First-principles data

When Cuᵢ (q = 0) in GaInAsSb [P3m1] (36-atom supercell, elemental reference states) is calculated with PET-OMAD-S (machine-learned potential), the E_form is 1.04 eV. We ran PBEsol on HfZrTi₄N₆ [C2/m] and found that its ΔH_f is -1.92 eV per atom.